- BaAg2S2 (11-20) surface in #164, 4.3 Å slab: PBEsol IP 3.91 eV